WHf2S2Se4 (space group C2, #5) | HSE06 | calculated band gap 0.00 eV